First-principles data

Crystal  Theory  Remark  ΔH‡_298K for a single step [kJ/mol]
gas-phase reaction ZnH(NEt2) → Zn + HNEt2  CCSD(T)//PBE0-D3(BJ)  not checked against measurements  241.7
gas-phase reaction ZnH(OiPr) → ZnH(OH) + propene  CCSD(T)//PBE0-D3(BJ)  not checked against measurements  258.1